Simulation summary

We ran PET-OMAD-S (machine-learned potential) on MoSn2 in P6222 and found that its volume is 19 A^3/atom.
We ran SCAN on a two-dimensional (2D) nanosheet of SnGeCr2Te6 and found that its net magnetic moment μ is 0.6 Bohr magnetons per atom.
We ran GGA-PBE on a film with its surfaces parallel to the (001) planes of Ag (thickness of about 10 Å, with substitution of the outermost Ag by Au) and found that its WF is 5.0 eV.
We ran GGA-PBEsol on monoclinic MoWN(110) surface in #10 (9.9 Å thick film) and found that its DOS within ~0.2 eV of EF is 0.597 states/eV per atom.
We ran r²SCAN+D3(BJ) on a neutral Cl-site vacancy (site 2 of 2) in monoclinic BiCl in #12 (supercell of 24 atoms, under chlorine-rich conditions) (remark: doubtful) and found that its E_form is 2.7 eV.
We ran PET-OMat-S (machine-learned potential) on the (010) surface of FeAs2 in Pnnm (9.0 Å film) and found that its surface energy σ is 1.1 J m⁻².
When substitutional P on the S site (site 2 of 4) in monoclinic Zn5S4Te in #8 (substituted fraction x = 1/12) is calculated with GGA-PBEsol, the lattice parameter a is 6.693 Å, the lattice parameter b is 3.864 Å, the lattice constant c is 16.27 Å, the ⟨d⟩ from the doped site to its 4 NNs is 2.281 Å and the relative change in volume per atom is -0.095 %.
We ran SevenNet-0 (machine-learned potential) on rhombohedral TiBi2MgO6(11-20) surface in #148 (8.5 Å thick film) and found that its surface energy σ is 0.7 J m⁻².